First-principles data

Compound & Symmetry & Method & Energy separation between the spin-up and spin-down valence band maxima [eV] & Conduction band edge splitting ΔE_c between spin channels [eV] \\
\hline
rhombohedral Cr2Se3 & R-3c & DFT-r2SCAN & 0.30 & 0.94 \\
monoclinic RbK2PuBr6 & P21/c & r2SCAN+U & 1.13 & 1.71 \\